DFT results

Formula & Space group & Case & Method & Result & measured \\
\hline
AgAlS2 (silver aluminum disulfide) & P63/mmc & - & DFT-r2SCAN & lowest zone-center optical phonon frequency (negative if imaginary) 17.29 cm⁻¹; orientationally averaged electronic relative permittivity εr,∞ 6.352; long-wavelength index of refraction (isotropic average) 2.520; linear birefringence (e-ray index minus o-ray index) 0.248 & AgAlS2 (chalcopyrite, I-42d): refractive index = 2.3 \\
IrCo2Al3 & Cmmm & - & DFT-HSE06 & heat of formation -0.68 eV/atom & - \\
LiCu2Si & Fm-3m & - & HSE12s+SOC & calculated Eg 0.00 eV & - \\
Ga2AsP & Cm & - & DFT-r2SCAN & mean interatomic distance between arsenic and its 4 nearest neighbouring atoms 2.435 angstrom; mean interatomic distance between phosphorus and its 4 nearest neighbouring atoms 2.379 angstrom & - \\
TaNbNi4Al6 & I4/mmm & - & r2SCAN+rVV10 & density of electronic states g(E) within roughly 0.4 eV on either side of the Fermi level 0.403 states/eV per atom & - \\
calcite-type zinc carbonate & - & at 1.5 GPa & DFT-r2SCAN & volume change -1.116 % & - \\
LaPdBi2 & P4/nmm & - & DFT-HSE06 & lowest zone-center optical phonon frequency (negative if imaginary) 21.84 cm⁻¹ & - \\
TaNbAs2P2 & P-1 & - & PET-MAD-S 1.6 (machine-learned potential) & atomic volume 17.1 Å3/atom & - \\